| Formula | Symmetry | Method | Remark | Mixing energy relative to Y2Se3 and Y2S3 in the C2/m structure [meV atom⁻¹] |
|---|---|---|---|---|
| Y2Se2S | P-1 | WC | doubtful: it includes the strain energy of another functional's geometry | -1.855 |